Computed values

sodium chloride (space group Fm-3m, no. 225), (210) slab, 16.3 Å thick slab, stepped cut, 5.60 × 12.52 Å surface cell by r2SCAN (remark: may be a surface state) → energy to raise an electron from the highest filled state to the vacuum level 7.00 eV
SrF2 (space group Fm-3m), (110) surface, fluorite-type structure, 16.4 Å slab, with a stepped cut in a cell of 4.09 × 11.58 Å by r2SCAN (remark: may be a surface state) → energy to raise an electron from the highest filled state to the vacuum level 7.21 eV